Simulation summary

We ran r2SCAN meta-GGA on a neutral Ge vacancy in monoclinic Ca3Au4Ge2 (C2/m) (36-atom cell) and found that its density of states within about 0.4 eV of the Fermi level is 0.417 states/eV per atom.